| Crystal | System | Theory | Remark | Initial-state O 1s core-level binding energy shift relative to the O average in the defect-free film [eV] | Change in the atom's initial-state O 1s binding energy on introducing the defect [eV] |
|---|---|---|---|---|---|
| underdense amorphous InGaZnO$_{4}$ of density 4.75 g/cm³ | O atom (bonded to 1 In, 1 Ga and 1 Zn; 3.92 Å from the defect) at interstitial H (charge +1; as a hydroxyl; nearest metals Zn at 2.5 Å, In at 2.6 Å, Zn at 2.6 Å, In at 2.8 Å and In at 3.0 Å) | r²SCAN | not checked against measurements; a learned potential made the glass; without the cell's charged background, about 0.2 eV higher per unit of positive charge; with the core hole its sign may differ | 0.42 | 0.21 |